Calculated properties

PBEsol on HSE06 geometries run on monoclinic HfO2 [P21/c], N on O's site next to a vacancy of O, charge 0, spin 1/2, on the O site with 4 Hf at a mean 2.20 Å and the O site with 3 Hf at a mean 2.08 Å, about C1 symmetry, nucleus: Hf with 5 O at 2.05 to 2.25 Å and 1 N at 2.08 Å, 3.44 Å from the atom with the most spin (remark: hardly checked against measurements for such a metal; the orbital term is left out, and may be large; the isotropic part lacks core polarization) finished: ¹⁷⁷Hf Fermi contact hyperfine interaction = 46.0 MHz, ¹⁷⁷Hf dipolar HFC A_dip (A∥ = A_iso + 2A_dip) = 7.58 MHz
r2SCAN run on Mg,Nb-codoped polar orthorhombic ZrO2 (Pca2₁) with 3.12% Mg and 6.25% Nb on the cation sites, zero pressure, one Zr29Nb2MgO64 SQS finished: mean strain-clamped static permittivity, electronic plus ionic = 26.8, long-axis (a) static dielectric constant, strain-clamped = 22.4, static relative permittivity εr along the b axis at constant strain = 29.3, static dielectric constant along the polar c axis at fixed strain = 28.9
r2SCAN run on asymmetric 33.6° grain boundary (-2 -13 5)/(-3 -3 2) (Σ33) in CsCl-type ScAl (remark: a lower structure may exist; may depend on the cell's size) finished: areal excess volume = 0.34 angstrom, nearest-neighbor Al-Al distance (shortest) = 2.58 angstrom, smallest distance between an aluminum atom and any scandium atom = 2.78 angstrom, nearest-neighbor Sc-Sc distance (shortest) = 2.93 angstrom
scalar-relativistic Hartree-Fock run on isolated neutral H–Pb diatomic system, lowest state found, impact parameter b = 0, vs. Ecm (remark: not checked against measurements; lacks spin-orbit coupling, which matters here) finished: turning-point distance for a collision energy of 1 eV = 1.347 angstrom, turning-point distance for a collision energy of 3 eV = 1.238 angstrom, turning-point distance for a collision energy of 10 eV = 1.043 angstrom, turning-point distance for a collision energy of 30 eV = 0.810 angstrom, turning-point distance for a collision energy of 100 eV = 0.568 angstrom
r2SCAN run on amorphous In2O3, O atom (bonded to 4 In; 2.60 Å from the defect) at interstitial H (charge +1; as a hydroxyl; nearest metals In at 2.5 Å, In at 2.6 Å, In at 2.9 Å, In at 3.1 Å and In at 3.3 Å) (remark: not checked against measurements; a learned potential made the glass; the structure isn't a minimum in HSE06; without the cell's charged background, about 0.2 eV higher per unit of positive charge; with the core hole its sign may differ) finished: initial-state oxygen 1s core-electron binding energy minus its mean value in the film without defects = -0.01 eV, initial-state O 1s core-level binding energy shift relative to the same atom in the defect-free structure = 0.09 eV
PBE0-D3(BJ)/SMD//B3LYP-D4 with no outer waters run on aqueous equilibrium [GaF4(H2O)2]⁻ + F⁻ ⇌ [GaF5]²⁻ + 2 H2O (remark: the same calculation in ωB97M-V/SMD missed its lab check; the method's mean absolute error on like measurements is 8.8 log units) finished: lg K for complex formation at 25 °C = 13.3
transition-state theory on r²SCAN+rVV10 run on methylated amorphous SiO2 with 2.8 × 10¹⁴ Si-CH3/cm² and 1.4 × 10¹⁴ OH/cm² (SiOCH model), reaction [C5H9O2]* + Ru(tmm)(CO)3 → [C5H9O2]Ru(tmm)(CO)2* + CO (Ru(tmm)(CO)3 = tricarbonyl(trimethylenemethane)ruthenium) at a full inhibitor layer of pivalic acid (bound by tBuCOOH + OH* → C5H9O2* + H2O; 0.7 per nm²), at a gas pressure of 10 Pa, in a 1.45 nm² simulation cell (remark: not checked against measurements; an unconfirmed saddle; one patch of a glass that a learned potential made; the slab may have a lower form; with estimated vibrations) finished: log10 A (s⁻¹), reaction from the adsorbed state, 250 °C = 13.1, log10 of the rate constant from the adsorbed state in s⁻¹ at 250 °C = -7.7
PBEsol run on pseudomorphic V on bare cubic TaN(100) (remark: the same calculation in r2SCAN+rVV10 missed its lab check on wetting; a layer relaxed to another structure in this method; a soft, vacancy-free slab, unlike the real crystal; the slab's layers can slide, which moves energies by 0.2 eV) finished: energy per atom to add ML 3, referenced to strain-free bulk metal = -0.08 eV
r²SCAN ΔSCF on r²SCAN+rVV10 geometries run on bare, unpassivated amorphous InGaZnO4, N atom (bonded to 2 C and Hf, and to Ga of the surface) of intact adsorbed HfCp(NMe2)3, surface coverage 0.86 nm⁻² (remark: its lab check passed, but had no case like this; one small patch, and a learned potential made the glass) finished: N 1s core-electron binding energy (CEBE) from the adsorbate-free substrate's vacuum level on a scale anchored to one measured line = 404.13 eV
scalar-relativistic r²SCAN run on isolated neutral Al–Pb diatomic system, Φ = V/VC, with VC the bare-nucleus Coulomb repulsion, lowest electronic state found (remark: not checked against measurements; lacks spin-orbit coupling, which matters here) finished: screening function of the repulsive pair potential at 1.6 Å = 0.00115, screening function of the repulsive pair potential at 1.8 Å = 0.000482, screening function of the repulsive pair potential at 2 Å = 0.000104, screening function of the repulsive pair potential at 2.2 Å = -0.000144, screening function of the repulsive pair potential at 2.4 Å = -0.000300
HSE06 run on beta-Si3N4 [P63/m], Ge_Si-V_N, N site, CN = 3 (Si), d_avg = 1.73 Å, M = 1 μB (q = 0), 0 μB (q = -1), metastable at q = -1 (remark: such values missed their lab check) finished: emission FWHM at 0 K for electron capture in charge state 0 = 0.55 eV, full width at half maximum of the emission band at 0 K for hole capture at charge -1 = 0.55 eV
scalar-relativistic LDA run on an isolated pair of neutral Ni and Pd atoms, lowest electronic state found, classical scattering by the repulsive part of the potential, by centre-of-mass energy (remark: not checked against measurements) finished: cross section for momentum transfer at an energy of 100 eV = 3.91 Å², cross section for momentum transfer at an energy of 300 eV = 2.50 Å², cross section for momentum transfer at an energy of 1000 eV = 1.40 Å², cross section for momentum transfer at an energy of 3000 eV = 0.767 Å²
PBEsol on rescaled r²SCAN geometries run on AlNi [Pm-3m], free-standing (110) slab, 2.23 nm thick,, 11 ML, T = 300 K, I ∥ [1-10] (remark: not checked against measurements) finished: ballistic conductance per unit width at E − EF = -0.2 eV = 25.6 G₀/nm, ballistic conductance per unit width at E − EF = -0.1 eV = 26.5 G₀/nm, ballistic conductance per unit width at E − EF = +0.1 eV = 26.1 G₀/nm, ballistic conductance per unit width at E − EF = +0.2 eV = 26.1 G₀/nm
HSE06 run on NiHfSi [Pnma], relaxed using the r2SCAN functional, b the shortest axis and c the longest (remark: its Fermi surface is small, so slight doping could change this greatly) finished: Sharvin conductance per unit area through the (111) plane = 0.0557 ×10¹⁵ S/m²
B2GP-PLYP-D3(BJ)//ωB97X-D3(BJ) run on gas-phase dissociation RhCp(thf) → Rh(thf) + Cp, thf: tetrahydrofuran (remark: not checked against measurements; a ground state's spin is unsure) finished: bond cleavage energy at 0 K = 3.55 eV
optB88-vdW//r²SCAN+rVV10 run on bare Ru(0001) surface, reaction AlMe2(OiPr) → AlMe(OiPr)* + Me* (AlMe2(OiPr) = isopropoxodimethylaluminium) at a full inhibitor layer of aniline (bound by aniline → C6H6N* + ½ H2; 1.9 per nm²), slab cell with a surface area of 1.57 nm² (remark: not checked against measurements) finished: transition-state energy referenced to the reactants at infinite separation = -1.07 eV, energy barrier with respect to the adsorbed state = 0.78 eV, reaction energy to the adsorbed products, relative to the separated reactants = -1.28 eV
r²SCAN ΔSCF on r²SCAN+rVV10 geometries run on Si(110) slab with every first-layer Si singly terminated by H, O atom (in C2H5O2; bonded to H and C) of reacted acetic acid (turned into C2H5O2 (with H from the slab, on Si)), surface coverage 0.80 nm⁻² (remark: other products may be lower) finished: O 1s core-electron binding energy (CEBE) from the adsorbate-free substrate's vacuum level on a scale anchored to one measured line = 537.60 eV
scalar-relativistic MP2 run on isolated neutral Be–Ar diatomic system, lowest-lying state found, measured from the free-atom dissociation limit (remark: not checked against measurements) finished: potential energy of interaction with the atoms 3.5 Å apart = 0.013 eV
rev-vdW-DF2 run on reaction CH2C* → CH2* + C* on Mo/Si-terminated tetragonal MoSi2(110) (remark: this method missed its lab check) finished: activation energy from the adsorbed reactant = 1.87 eV
r²SCAN + T-matrix and Boltzmann transport run on zinc-blende GeSi [F-43m], Se on Ge's site, ordered model, charge +2, no free-carrier scattering, 1e20 defects/cm³ (remark: this method missed its lab check on dopants that give free carriers; the real, disordered material conducts heat much less well) finished: average mass-only phonon-defect scattering rate at 0.5 THz = 7.4e-05 ns⁻¹, average mass-only phonon-defect scattering rate at 1 THz = 0.0013 ns⁻¹, average mass-only phonon-defect scattering rate at 1.5 THz = 0.0079 ns⁻¹, average mass-only phonon-defect scattering rate at 2 THz = 0.036 ns⁻¹, average mass-only phonon-defect scattering rate at 3 THz = 0.58 ns⁻¹, average mass-only phonon-defect scattering rate at 4 THz = 0.72 ns⁻¹
a collision-limit estimate on ωB97M(2)//PBE0-D3(BJ) run on the gas-phase reaction [ZnMe(OiPr)]2 → 2 ZnMe(OiPr) (remark: not checked against measurements) finished: upper limit of log10 k∞ (k∞ in s⁻¹) at 200 °C = 2.0, upper limit of log10 k∞ (k∞ in s⁻¹) at 300 °C = 5.0, upper limit of log10 k∞ (k∞ in s⁻¹) at 400 °C = 7.2
optB88-vdW//rev-vdW-DF2 run on reaction Zn(Me-amd)(C2H5)* → Zn(C2H5)* + Me-amd* on Ir(111), Me-amd: N,N'-dimethylacetamidinate (remark: the same calculation in rev-vdW-DF2 missed its lab check; no saddle was found on the path) finished: ΔE_max of the proposed path vs. adsorbed reactant = 0.08 eV, barrier along the proposed path, relative to the gas-phase reactant = -2.96 eV
TASK run on interstitial hydrogen near the interface of a pseudomorphic Si0.5Ge0.5 layer on Si(001), 6.8 Å into the Si from interface 1, bonded to 2 Si at charge +1, bonded to 1 Si at charge -1 (remark: one site in one model; a metastable level in HSE06; the same calculation in HSE06 missed its lab check) finished: thermodynamic charge-state transition energy (+1/0) from the valence band top of Si0.5Ge0.5 = 0.25 eV, thermodynamic charge-state transition energy (0/-1) from the valence band top of Si0.5Ge0.5 = 0.09 eV
CCSD(T)//ωB97X-D3(BJ) run on gas-phase dissociative ionization e⁻ + Si(O)Me → SiO⁺ + CH3 + 2 e⁻ (remark: not checked against measurements) finished: thermodynamic threshold energy at 0 K = 12.43 eV
r²SCAN-D4//ωB97X-D3(BJ) run on SiF(NCO)⁺ + F + 2e⁻ channel in electron ionization of gaseous SiF2(NCO) (remark: not checked against measurements) finished: thermodynamic threshold energy at 0 K = 14.44 eV
transition-state theory on rev-vdW-DF2//r²SCAN+rVV10 (no better than guessing on published processes) run on bare Mo(110) versus hydroxylated monoclinic ZrO2(-111), with 4.5 bridging OH per nm², initial uptake of MoCl5 with no inhibitor, precursor pressure of 10 Pa (remark: this method missed its lab check on sticking probabilities; first steps on ideal surfaces, not a film's selectivity; this approach missed its lab check on selectivity; uptake on Mo(110) may be too high; uptake on ZrO2 may be too high) finished: lg of the substrate-to-substrate uptake rate ratio, Mo(110) divided by ZrO2, T = 250 °C = 0.0, lg of the substrate-to-substrate uptake rate ratio, Mo(110) divided by ZrO2, T = 400 °C = 0.0, lg of the substrate-to-substrate uptake rate ratio, Mo(110) divided by ZrO2, T = 550 °C = 0.0
RPBE//rev-vdW-DF2 run on reaction HBr* → Br* + H* on Mo/N-terminated β-Mo2N(001) (remark: the saddle is mainly another motion than the bond's breaking) finished: activation energy from the adsorbed reactant = 0.05 eV, Ea,app (from the gas-phase reactant) = 0.00 eV
HSE06 run on N DB (two Si backbonds) + H near the Si3N4/Si(001) interface, 4.1 angstroms inside the Si3N4 (amorphous) from interface 2 (remark: one site in one model; a lower structure may be missing; not checked against measurements) finished: energy released on binding a free H atom, with the defect in charge state 0 both before and after = 4.60 eV, binding energy Eb with respect to a free H atom (EF at the Si VBM, Eb > 0 if bound) = 4.32 eV, BE relative to gas-phase atomic H (EF = (EC + EV)/2 of Si, positive = favorable binding) = 3.75 eV, dissociation energy to release a free H atom with the Fermi level at the CBM of Si (positive if bound) = 3.19 eV
RPBE run on Re at the Σ11 (113)[1-10] STGB in bcc Mo, solute coverage of one atom per 0.99 nm² (remark: only its sign in r2SCAN was checked against measurements) finished: Rice-Wang ΔW_sep per solute, no solute migration to a better surface site after cleavage (< 0 embrittling) = 0.58 eV
rev-vdW-DF2//r²SCAN+rVV10 run on a-Ta2O5 with an OH site density of 4.7 sites/nm², reaction O-H* + MoCl5 → O-MoCl4* + HCl, slab cell with a surface area of 1.27 nm² (remark: not checked against measurements; one patch of a glass that a learned potential made; other bonds change too; the slab has a lower form) finished: reaction energy to the adsorbed products, relative to the separated reactants = -2.01 eV, reaction energy including product desorption, relative to the separated reactants = -1.79 eV, by-product desorption energy = 0.22 eV
ωB97M-V//PBE0-D3(BJ) run on the gas-phase reaction Ag(hfac)(CO) → Ag(hfac) + CO, hfac: hexafluoroacetylacetonato (remark: not checked against measurements) finished: bond dissociation enthalpy at 298 K = 84.8 kJ/mol, ΔrG (298 K, 1 bar) = 42 kJ/mol, ΔrG (500 K, 1 bar) = 11 kJ/mol, ΔrG (700 K, 1 bar) = -19 kJ/mol
HSE06 on r²SCAN geometries run on InGaZnO4 (space group R3m) doped with 3.1×10²¹ cm⁻³ Ta on 25% of the Ga sites, Ga and Zn ordered into separate layers, periodic impurities in the neutral charge state, lattice vectors from r2SCAN before doping, SOC off (remark: not checked against measurements; dopant states pin the Fermi level, so the carrier count is an estimate) finished: net magnetic moment per dopant = 0.31 μ_B, magnetisation projected onto the Ta atom = 0.28 μ_B, magnetic moment μNN on the neighbors of Ta = -0.02 μ_B